DFT results

crystal	space group	functional	result
monoclinic PtPb2I6	P2_1/c	r2SCAN+rVV10	average volume per atom 39.7 Å³ per atom
orthorhombic AgRbSiP2	Cccm	r2SCAN	average volume per atom 26.0 Å³ per atom
Gd6CoCuCd	Immm	r2SCAN	site magnetic moment (max.) 7.31 Bohr magnetons; J_s 2.23 T; abs(P(E_F)) 19 %
orthorhombic WTaNaS4	Pmma	r2SCAN	theoretical band gap 1.18 eV